Simulation summary

r2SCAN meta-GGA predicts that the (111) surface plane of beryllium telluride (BeTe) (F-43m) (19.6 Å slab, with a stepped cut in a cell of 8.01 × 8.01 Å at 60°, on one of the slab's two faces, for the Te atom 0.06 Å below the outermost atom) (remark: may depend on the slab's thickness) has a net Bader charge of -1.51 e and a closest Te-Be contact of 2.324 angstrom.